{"formula": "interstitial oxygen in amorphous indium gallium oxide (In:Ga = 3:1)", "case": "site forming a peroxide in charge state 0, one O bonded to Ga (2.07 Å) and two In (2.25 and 2.61 Å), the other to two In (2.05 and 2.19 Å)", "xc": "HSE", "remark": "a learned potential made the glass; not checked against measurements, and a related check on crystals missed; a single hole may be bound too weakly; one site in one model", "effective correlation energy U [eV]": -0.34}
{"formula": "interstitial H near the interface of SiO2 on Si(001) (model 2)", "case": "7.3 Å into the Si from interface 1, bonded to 2 Si at charge +1, bonded to 1 Si at charge -1", "xc": "HSE", "remark": "one site in one model; its depth differs with its charge; this method missed its lab check", "effective correlation energy U (charge 0) [eV]": -0.31}
{"formula": "interstitial hydrogen near the interface of SiO2 with Si0.75Ge0.25(110) pseudomorphically strained to Si", "case": "0.1 Å into the Si0.75Ge0.25 from interface 2, bonded to 1 O at charge +1, bonded to 1 Si at charge -1", "xc": "HISS", "remark": "one site in one model; its depth differs with its charge; the same calculation in HSE06 missed its lab check", "effective correlation energy U (charge 0) [eV]": -0.63}
{"formula": "interstitial H near the interface of Si0.5Ge0.5 on Si(001) with the Si0.5Ge0.5 coherently strained", "case": "1.4 Å into the Si from interface 1, bonded to 2 Si at charge +1, bonded to 1 Si at charge -1", "xc": "HSE", "remark": "one site in one model; this method missed its lab check", "effective correlation energy U (charge 0) [eV]": -0.50}
{"formula": "N on O's site in amorphous In-Ga-Zn oxide (In:Ga:Zn = 1:3:2)", "case": "at an O site originally bonded to Ga at 1.89 Å, Zn at 1.99 Å, Zn at 1.99 Å, Zn at 2.00 Å", "xc": "DD-PBE0", "remark": "a learned potential made the glass; not checked against measurements, and a related check on crystals missed; a single hole may be bound too weakly; one site in one model", "effective correlation energy U [eV]": -0.54}
{"formula": "a C vacancy near the interface of SiO2 on 4H-SiC(11-20)", "case": "3.8 Å into the 4H-SiC from interface 2, at a site bonded to 4 Si", "xc": "TASK", "remark": "one site in one model; includes a wider rearrangement of the stack; the carrier is trapped on other atoms nearby; the same calculation in HSE06 missed its lab check", "effective correlation energy U (charge -1) [eV]": -0.59}
{"formula": "interstitial H near the interface of HfO2/SiO2 on Si(110)", "case": "2.7 Å into the amorphous SiO2 from interface 3, the second interface of SiO2 with HfO2, bonded to 1 O at charge +1, bonded to 2 Hf at charge -1", "xc": "TASK", "remark": "one site in one model; its depth differs with its charge; the same calculation in HSE06 missed its lab check", "effective correlation energy U (charge 0) [eV]": -4.42}
{"formula": "O2 molecule at an interstitial site in amorphous InGaZnO with an In:Ga:Zn ratio of 1:3:6", "case": "site: beside a void, form at q = 0: triplet O2, metal bonds: none on either O", "xc": "HSE", "remark": "a learned potential made the glass; not checked against measurements, and a related check on crystals missed; one site in one model; includes a lasting rearrangement of the glass", "effective correlation energy U [eV]": -0.50}